DFT results

crystal	functional	shortest distance from Y to another atom [Å]
monoclinic Y2O3	GGA-PBE	2.202